DFT results

* Ag<sub>2</sub>CdGeS<sub>4</sub> (Pna2<sub>1</sub>): r2SCAN meta-GGA formation energy from the elements -0.4 eV/atom